{"formula": "dissociation of adsorbed Rh(cyclo[CCHCHCHCH])(CH2CHCHCH2) into Rh(CH2CHCHCH2)* and cyclo[CCHCHCHCH]* on Rh(211)", "xc": "harmonic transition-state theory on optB88-vdW//rev-vdW-DF2", "remark": "the same calculation in rev-vdW-DF2 missed its lab check on barriers; no saddle, and the path may rise further", "log10(k_f/s⁻¹) at 200 °C": 7.2, "log10(k_f/s⁻¹) at 300 °C": 8.2, "log10(k_f/s⁻¹) at 400 °C": 8.9, "log10 of the reverse rate coefficient in s⁻¹ per surface site at 300 °C, for unit coverages of the reacting species": 7.0}
{"formula": "gas-phase reaction Ru(chd)(CO)2 + B(OH)(OSiH3)2 → RuH(OB(OSiH3)2)(chd)(CO)2", "case": "second reactant: a molecular model of boron's hydroxyl; surface modeled: silica; chd: 1,3-cyclohexadiene", "xc": "PBE0-D3(BJ)//ωB97X-D3(BJ)", "remark": "not checked against measurements; a species has a lower, rearranged form; the path may end in a higher isomer of the product", "H(products) − H(reactants) at 298 K [kJ/mol]": -16.7}
{"formula": "a-InGaZnO4 at a low density of 4.75 g/cm³", "case": "O atom (neighbours Ga at 1.82 Å (which has 3 O), Ga at 1.84 Å (4 O), In at 2.27 Å (5 O); 3.22 Å from the defect) at an O vacancy (charge +1; the missing O was bonded to 1 In, 2 Ga and 1 Zn; nearest metals Ga at 1.9 Å, Ga at 2.1 Å, In at 2.3 Å, Zn at 2.5 Å and Ga at 2.9 Å)", "xc": "LAK on r2SCAN geometries", "remark": "a learned potential made the glass; this form is never the stable one in HSE06", "site-projected s spin magnetisation (PAW sphere) [electrons]": 0.007, "α minus β p-electron population in the atom's PAW sphere [electrons]": 0.058}
{"formula": "180° domain wall of (010) orientation in ZrO2 in its polar orthorhombic Pca2_1 structure", "case": "tetragonal pattern kept, polar layers shifted by half a cell, -3% biaxial strain perpendicular to the polar axis", "xc": "GGA-PBEsol", "remark": "not checked against measurements", "domain-wall energy [mJ/m²]": 296.2, "wall-migration barrier for the entire wall advancing one step, each O staying in its own cation tetrahedron [mJ/m²]": 21.0, "polarization jump across the domain wall, O kept within its cation tetrahedron [μC/cm2]": 128.9}
{"formula": "amorphous TiO2 with 4.1 OH per nm²", "case": "reaction O-[C4H12NSi]* + Ru(EtCp)2 → O-Ru(EtCp)* + [C4H12NSi]EtCp* (Ru(EtCp)2 = bis(ethylcyclopentadienyl)ruthenium) at a full inhibitor layer of bis(dimethylamino)dimethylsilane (bound by SiMe2(NMe2)2 + H* → SiC4H12N* + C2H7N; 2.0 per nm²), 1.46 nm² cell, gas at 10 Pa", "xc": "transition-state theory on r2SCAN+rVV10", "remark": "not checked against measurements; one patch of a glass that a learned potential made; the product can fall back, so it assumes a further step that takes 1 s; with estimated vibrations", "log10 of the net rate per site in s⁻¹ at 150 °C, ignoring competing reactions": -35.7, "log10 of the net rate per site in s⁻¹ at 250 °C, ignoring competing reactions": -31.7, "log10 of the net rate per site in s⁻¹ at 350 °C, ignoring competing reactions": -28.9}
{"formula": "reaction cymene* → cyclo[C(CH(CH2)(CH3))CHCHC(CH3)CHCH]* + H* on Ru(10-15)", "case": "cymene: p-cymene", "xc": "r2SCAN+rVV10//rev-vdW-DF2", "remark": "not checked against measurements", "surface reaction energy ΔE, each adsorbate in its own cell [eV]": -0.42}
{"formula": "ZnO (P63mc) with F on 6.25% of the O sites (2.6×10²¹ cm⁻³)", "case": "periodic array of neutral dopants, at the undoped r2SCAN lattice, no spin-orbit coupling", "xc": "TASK on r2SCAN geometries", "remark": "not checked against measurements", "height of the Fermi level above the conduction band bottom in the undoped crystal with the same free-electron density and a uniform neutralising background [eV]": 1.741}
{"formula": "free-electron attachment to gas-phase Ir(OH) producing the atomic iridium anion and neutral OH", "xc": "r2SCAN-D4//ωB97X-D3(BJ)", "remark": "not checked against measurements", "thermochemical threshold E_th(0 K) [eV]": 1.91}
{"formula": "amorphous SiO2 with 4.1 OH per nm²", "case": "Br atom (in Br2Hf; bonded to Hf; one of 2 alike) of the adsorbed product of the step O-H* + O-HfBr3* → (O)2HfBr2* + HBr (earlier: HfBr4 binds at O-H and loses Br as HBr), coverage 0.69 per nm²", "xc": "r2SCAN ΔSCF on r2SCAN+rVV10 geometries", "remark": "not checked against measurements; one small patch, and a learned potential made the glass; the surface is metastable, as it has a lower form; the product may have lower forms", "chemical shift ΔE_b of the bromine 3d5/2 binding energy relative to bromine bonded to hafnium in HfBr4 vapour [eV]": -0.64, "Br 3d5/2 initial-state shift vs. Hf-bound Br in HfBr4(g) [eV]": -0.25, "Br 3d5/2 BE shift due to final-state effects, referenced to Br bound to Hf in HfBr4 vapor [eV]": -0.39}
{"formula": "amorphous indium-zinc oxide (1:1 In:Zn)", "case": "In atom (bonded to 5 O; 3.75 Å from the defect) at interstitial H (charge +1; as a hydroxyl; nearest metals Zn at 2.4 Å, Zn at 2.6 Å, In at 2.6 Å, In at 2.8 Å and In at 3.0 Å)", "xc": "HSE06 on r2SCAN geometries", "remark": "such values missed their lab check, which had only other elements; a learned potential made the glass", "QCC C_Q for In-115 [MHz]": 289}
{"formula": "monoclinic HfO2", "case": "O vacancy adjacent to La substituting for Hf, charge -2, spin 1/2, on the O site with 3 Hf at a mean 2.08 Å, about C1 symmetry, nucleus: Hf with 7 O at 2.10 to 2.24 Å, 3.27 Å from the atom with the most spin", "xc": "PBEsol on HSE06 geometries", "integrated spin magnetization in the atom's Voronoi volume [electrons]": 0.104}
{"formula": "bare RuAl(110)", "case": "surface Ru atom (bonded to 6 Al and 4 Ru, and to Si of the adsorbate; level with the adsorbate-free surface's top heavy atom) beside reacted SiI4 (split into ISi (on Ru) and 3 × I (on Ru)), coverage 1.00 per nm²", "xc": "r2SCAN ΔSCF on r2SCAN+rVV10 geometries", "remark": "its lab check passed, but had no case like this; its calibration, in a metal, may not carry over; other products may be lower", "Ru 3d5/2 core-electron binding energy (CEBE) from E_F on a scale anchored to one measured line [eV]": 278.83}
{"formula": "Li + Os system (two neutral atoms in free space)", "case": "lowest-energy state found, with respect to the isolated atoms", "xc": "scalar-relativistic ωB97M-V", "remark": "not checked against measurements", "pair interaction energy at an interatomic distance of 0.4 Å [eV]": 710.8, "pair interaction energy at an interatomic distance of 0.45 Å [eV]": 508.7, "pair interaction energy at an interatomic distance of 0.5 Å [eV]": 370.8, "pair interaction energy at an interatomic distance of 0.6 Å [eV]": 207.3}
{"formula": "bare AlN (10-10) substrate", "case": "surface Al atom (bonded to 3 N, and to O of the adsorbate; 0.1 Å above the adsorbate-free surface's top heavy atom) beside the adsorbed product of the step MoO2Cl2 → MoO2Cl* + Cl*, at a coverage of 1.08/nm²", "xc": "HSE06 ΔSCF on r2SCAN+rVV10 geometries", "remark": "its lab check passed, but had no case like this; the product may have lower forms", "Al 2p3/2 CLS relative to the substrate component [eV]": 0.85}
{"formula": "zinc-blende InP", "sg": "F-43m", "case": "300 K, relaxation-time approximation", "xc": "PBEsol (partly with r2SCAN force constants) + Boltzmann transport (3- and 4-phonon and isotope scattering)", "phonon mean free path at 10% cumulative thermal conductivity [nm]": 53, "phonon mean free path at 50% cumulative thermal conductivity [nm]": 610, "phonon mean free path at 90% cumulative thermal conductivity [nm]": 3900}
{"formula": "gaseous BMeF2", "case": "name: difluoro(methyl)borane", "xc": "ωB97X-D3(BJ)", "q_Hirshfeld(B) [e]": 0.33, "Hirshfeld fragment charge of the CH3 ligand [e]": -0.03, "Hirshfeld charge on each F atom [e]": -0.15}